HSE06-D3(BJ)//r2SCAN+rVV10 predicts that the reaction O-H* + RuCpEt(CO)2 → O-Ru(C5H5)(CO)2* + C2H6 (RuCpEt(CO)2 = dicarbonyl(cyclopentadienyl)(ethyl)ruthenium) at a full inhibitor layer of (dimethylamino)trimethylsilane (bound by SiMe3(NMe2) + H* → SiC3H9* + C2H7N; 2.8 per nm²), less one molecule per cell, on a-SiO2 slab with 4.1 surface OH per nm² (1.45 nm² supercell) (remark: not checked against measurements; a spectator ligand has slipped on or left its metal; one patch of a glass that a learned potential made; the slab has a lower form) has a transition-state energy referenced to the reactants at infinite separation of 2.09 eV, an activation energy from the adsorbed state of 2.90 eV and a transition-state destabilization by the inhibitor (positive if raised), inhibited minus uninhibited surface at their respective best sites of 2.03 eV.
rev-vdW-DF2//r2SCAN+rVV10 gives the reaction Ru(EtCp)2 → C14H17Ru* + H* (by C-H scission; Ru(EtCp)2 = bis(ethylcyclopentadienyl)ruthenium) at a full inhibitor layer of 3-hexyne (bound by hexyne → C6H9* + ½ H2; 3.4 per nm²) on clean W(110) surface (1.48 nm² supercell) (remark: not checked against measurements; an unconfirmed saddle) a transition-state energy referenced to the reactants at infinite separation of 1.42 eV, an activation energy from the adsorbed state of 2.09 eV and a transition-state destabilization by the inhibitor (positive if raised), inhibited minus uninhibited surface at their respective best sites of 4.88 eV.
ωB97M-V//r2SCAN+rVV10 gives the reaction N-H* + SiPh(OMe)3 → N-SiPh(OMe)2* + MeOH (SiPh(OMe)3 = trimethoxy(phenyl)silane) on a-Si3N4 with 4.3 NH2/nm² and 4.3 NH/nm² (1.16 nm² supercell) (remark: r2SCAN+rVV10 missed its lab check on barriers; its edge-sharing tetrahedra may be unusually reactive; one patch of a glass that a learned potential made; the slab has a lower form) a transition-state energy referenced to the reactants at infinite separation of 0.36 eV.
r2SCAN+rVV10 predicts that the reaction Ru(tmm)(CO)3 → Ru(tmm)(CO)2* + CO* (Ru(tmm)(CO)3 = tricarbonyl(trimethylenemethane)ruthenium) at a full inhibitor layer of benzenethiol (bound by PhSH → C6H5* + S* + ½ H2; 1.9 per nm²), less one molecule per cell, on bare Ru(0001) (1.57 nm² cell) (remark: not checked against measurements; from a constrained structure, not a true saddle) has a transition-state energy referenced to the reactants at infinite separation of -3.59 eV, an activation energy from the adsorbed state of 0.33 eV and a transition-state destabilization by the inhibitor (positive if raised), inhibited minus uninhibited surface at their respective best sites of 0.34 eV.
r2SCAN+rVV10 predicts that the reaction O-H* + Ru(tmm)(CO)3 → O-Ru(CO)3(tmm·H)* (Ru(tmm)(CO)3 = tricarbonyl(trimethylenemethane)ruthenium) at a full inhibitor layer of acetylacetone (enol) (bound by Hacac + OH* → C5H7O2* + H2O; 3.6 per nm²) on a-Al2O3 slab with 7.2 surface OH per nm² (1.11 nm² supercell) (remark: not checked against measurements; a higher saddle may lie on the way; a surface atom is drawn up, over an unknown barrier; an unconfirmed saddle; one patch of a glass that a learned potential made; the slab has a lower form) has a transition-state energy referenced to the reactants at infinite separation of 2.07 eV, an activation energy from the adsorbed state of 2.65 eV and a transition-state destabilization by the inhibitor (positive if raised), inhibited minus uninhibited surface at their respective best sites of 1.60 eV.